Calculated properties

## PtCaF$_{6}$ (space group R-3)
HSE06 results
calculated minimum vertical gap between the valence and conduction bands: 4.99 eV

## sarcopside-type Ni$_{3}$P$_{2}$O$_{8}$
Boltzmann equation in r²SCAN+U results
relative coherence contribution to the lattice thermal conductivity at 300 K (r2SCAN+U): 3.9 %
r2SCAN+U average phonon linewidth-to-frequency ratio at 300 K: 1.5 %

## NiAs-type TiS
LDA results
calculated energy gap: 0.00 eV

## ZnEr$_{2}$Ge$_{4}$ (space group Amm2)
Meep, on r²SCAN results
WGP extinction ratio at 365 nm: 34.0 dB
wire-grid polarizer transmittance at 365 nm: 66 %

## Zn$_{4}$SeS$_{3}$ (space group Pmn2$_{1}$)
r²SCAN+rVV10 results
B$_{0}$: 77 GPa

## CaLuHg6 (space group P-6m2)
the Boltzmann equation for a metal (on r²SCAN's electron-phonon coupling, with PBEsol's spin-orbit correction) results
electron λ$_{mfp}$ (300 K, r2SCAN, any SOC correction applied): 4.6 nm
resistivity due to electron-phonon scattering at 300 K: 34.45 micro-ohm cm
ρ(300 K) for 8 nm × 8 nm wire (r2SCAN, SOC-corrected where applicable): 47.8 micro-ohm cm
electron Drude lifetime τ$_{D}$ at T = 300 K from r2SCAN, with spin–orbit correction if any: 5.2 fs
maximum-to-minimum directional resistivity ratio from r2SCAN with any spin-orbit coupling correction: 1.10
electrical resistivity due to phonon scattering at 300 K in the direction of highest conductivity (r²SCAN plus any spin-orbit coupling correction): 33.40 micro-ohm cm

## CuPd$_{6}$Te (space group Fm-3m)
r²SCAN results
ΔE$_{f}$: -0.12 eV atom⁻¹

## A15 V$_{3}$Ge (space group Pm-3n)
r²SCAN, from the Fermi surface results
average unscreened plasma frequency: 3.52 eV

## FeSbO$_{4}$ (space group I4$_{1}$md)
r²SCAN+U results
ρ: 6.03 g/cm3
energy above the convex hull of competing phases: -80 meV per atom
lab value: FeSbO4 (rutile, P42/mnm): density = 6 g/cm³ (powder)

## MnFe3Nb8O24 (space group P2)
r²SCAN+U results
remark: the magnetic order is undecided
net magnetic moment μ: 0.19 μ_B/atom

## SnIn$_{4}$S$_{8}$ (space group R3m)
HSEsol results
ΔE$_{f}$: -0.63 eV atom⁻¹

## CdHg$_{2}$Te$_{3}$ (space group Cc)
r²SCAN with independent particles and HSE06's gap, where absorption reaches 1 per μm results
E(α = 1 μm⁻¹): 0.62 eV

## cubic perovskite SrNbO3 (space group Pm-3m)
r²SCAN results
width of the transparency window above the lowest plasmon: 0.51 eV
hyperbolic window width ΔE: 0.00 eV
C*$_{ab}$: 86
L* colour parameter: 67
a* value: 47
colour coordinate b*: 72

## sulvanite-type VCu$_{3}$Te$_{4}$ (space group P-43m)
r²SCAN+rVV10, harmonic results
minimum r2SCAN phonon frequency at cell-doubling zone-boundary points (negative if imaginary): 37 cm-1
ω$_{max}$(Γ) (r2SCAN, no LO-TO splitting): 294 cm-1
r2SCAN-calculated lowest optical vibrational frequency at Γ (minus sign for imaginary modes): 64 cm-1
centre of gravity of the r²SCAN vibrational density of states: 149 cm-1
vibrational zero-point energy at the r²SCAN level: 27.8 meV per atom
upper-to-lower edge frequency ratio of the lowest phonon band gap (r2SCAN, 1 if no gap): 1.51

## Co$_{2}$UGe$_{2}$ (space group I4/mmm)
r²SCAN results
B$_{0}$: 134 GPa

## CrAlMgO$_{4}$ spinel (space group Imma), temperature: 300, mass of: Mg, mass: 58.9
Boltzmann equation in r²SCAN, with Mg's mass set to 58.9 results
mean fractional linewidth ⟨Γ/ω⟩ at T = 300 K from the phonon BTE (r2SCAN, one element assigned a different mass): 0.65 %
relative coherence contribution to the lattice thermal conductivity at 300 K (BTE, r2SCAN, one element's mass changed): 1.15 %
relative weight of four-phonon processes in the scattering of heat-conducting phonons at 300 K after changing the mass of one atomic species (r2SCAN Boltzmann transport): 2.2 %
mean free path above which phonons carry half of the heat at 300 K (Boltzmann transport equation, r²SCAN, altered mass for one element): 138.8 nm